Calculated properties

the reaction C2H6* → C2H5* + H* on Si-terminated TiSi(210) (axes b < c < a)
functional: rev-vdW-DF2
remark: this method missed its lab check
reaction barrier measured from the adsorbed reactant: 1.09 eV
apparent activation barrier, referenced to the gas-phase reactant: 0.73 eV

H-containing amorphous SiOCN (11 at.% H, simulated as Si₄₀O₄₀N₁₈C₁₀H₁₄), reaction Si-O + H2O → Si-OH + H-O of one molecule with one Si-O bond, at one Si–O–Si linkage of 133°, 1.68 Å breaking bond selected for a low-energy saddle point, target Si bonded to 2 O and 2 C, leaving O to 2 Si
functional: PBE0-D3(BJ) on r2SCAN+rVV10 geometries
remark: not checked against measurements; the glass is a bond-switching model
energy of the pre-reaction complex relative to the gas-phase molecule and the bare glass: -0.23 eV

the (22-43) twin boundary in WC-type MoP
functional: PBEsol + Landauer transport
remark: the same calculation in r2SCAN missed its lab check on pure metals' clean boundaries
ASR (area-specific resistance): 2.21 fΩ m²
average electron reflection coefficient: 60.5 %
area-normalized Landauer conductance: 0.2738 ×10¹⁵ S/m²

gas-phase dissociation CuCl(PMe3) → CuCl + PMe3
functional: PBE0-D3(BJ)//ωB97X-D3(BJ)
remark: not checked against measurements
dissociation energy at 0 K: 2.34 eV

surface step CH₃CHO(ads) → CH₃CO(ads) + H(ads) on CsCl-structured RuSi(110) with mixed Ru/Si termination
functional: harmonic transition-state theory on rev-vdW-DF2
remark: this method missed its lab check on barriers
log10 k_fwd (s⁻¹) at 200 °C: 10.8
log10 k_fwd (s⁻¹) at 300 °C: 11.3
log10 k_fwd (s⁻¹) at 400 °C: 11.6
log10 of the backward rate constant in site⁻¹ s⁻¹ at 300 °C and unit coverages: 7.7
log10 of the reaction probability per gas-surface collision at 300 °C: -0.8

amorphous In-Ga-Zn oxide (In:Ga:Zn = 3:1:2), O atom (bonded to 2 In, 1 Ga and 1 Zn; 3.09 Å from the defect) at interstitial H (charge -1; as H on metal; nearest metals In at 1.7 Å, Zn at 2.4 Å, Zn at 2.4 Å, Zn at 2.5 Å and In at 2.8 Å)
functional: r2SCAN
remark: not checked against measurements; a learned potential made the glass; usually not the lowest form at this charge; without the cell's charged background, about 0.2 eV higher per unit of positive charge; with the core hole its sign may differ
initial-state contribution to the O 1s binding energy shift from the average over O atoms in the defect-free film: 0.91 eV
defect-induced initial-state shift in the O 1s binding energy of the same atom: -0.09 eV

SF₆ adsorption on fluorinated β-Ga₂O₃(010) (2.9 F_t and 8.7 F_br per nm²), undissociated, 0.73 molecules/nm²
functional: RPBE-D3//r2SCAN+rVV10
remark: not checked against measurements; the surface is metastable, as it has a lower form
adsorption energy (negative if bound): -0.18 eV

zinc(II) oxide (ZnO) (space group #186), interstitial He atom at the (101̄0) inversion domain boundary (IDB* structure), defect charge of 0
functional: r2SCAN
remark: not checked against measurements
ΔE_seg, most favourable site in the fault, negative values favouring segregation: -0.282 eV